DFT results

When the 99Ru Mössbauer spectrum of Sc2Ru2Si2C (space group C2/m) is calculated with r²SCAN, the isomer shift against Ru metal (Ru) is -0.04 mm/s, the quadrupole coupling (Ru) is 0.14 mm/s, the field gradient Vzz (Ru) is 1.80 ×10²¹ V/m² and the field gradient's asymmetry (Ru) is 0.90.
We ran r2SCAN+rVV10 on the 99Ru Mössbauer spectrum of RuTa3Se8 (space group Imm2) and found that its isomer shift against Ru metal (Ru) is -0.55 mm/s, its quadrupole coupling (Ru) is -0.21 mm/s, its field gradient Vzz (Ru) is -2.74 ×10²¹ V/m² and its field gradient's asymmetry (Ru) is 0.76.
We ran r²SCAN on the 99Ru Mössbauer spectrum of LaNiRu2Ga4 (space group R-3m) and found that its isomer shift against Ru metal (Ru) is -0.43 mm/s and its quadrupole coupling (Ru) is 0.02 mm/s.
When the 99Ru Mössbauer spectrum of Li2MgRuO4 (space group P2/m) is calculated with r²SCAN, the isomer shift against Ru metal (Ru) is -0.25 mm/s, the quadrupole coupling (Ru) is 0.78 mm/s, the field gradient Vzz (Ru) is 10.1 ×10²¹ V/m² and the field gradient's asymmetry (Ru) is 0.13.
When the 99Ru Mössbauer spectrum of Y6RuCu5 (space group Cmmm) is calculated with r²SCAN, the isomer shift against Ru metal (Ru) is 0.07 mm/s, the quadrupole coupling (Ru) is 0.11 mm/s, the field gradient Vzz (Ru) is 1.46 ×10²¹ V/m² and the field gradient's asymmetry (Ru) is 0.38.
We ran r²SCAN on the 99Ru Mössbauer spectrum of La2RuPdC (space group P4/mmm) and found that its isomer shift against Ru metal (Ru) is 0.10 mm/s, its quadrupole coupling (Ru) is -2.56 mm/s, its field gradient Vzz (Ru) is -33.0 ×10²¹ V/m² and its field gradient's asymmetry (Ru) is 0.00.
When the 99Ru Mössbauer spectrum of Zr2RuPtSb2 (space group I-42d) is calculated with r²SCAN, the isomer shift against Ru metal (Ru) is -0.35 mm/s, the quadrupole coupling (Ru) is 0.04 mm/s, the field gradient Vzz (Ru) is 0.55 ×10²¹ V/m² and the field gradient's asymmetry (Ru) is 0.00.
We ran r²SCAN on the 99Ru Mössbauer spectrum of RuSi (space group Immm) and found that its isomer shift against Ru metal (Ru) is -0.47 mm/s, its quadrupole coupling (Ru) is -0.76 mm/s, its field gradient Vzz (Ru) is -9.75 ×10²¹ V/m² and its field gradient's asymmetry (Ru) is 0.52.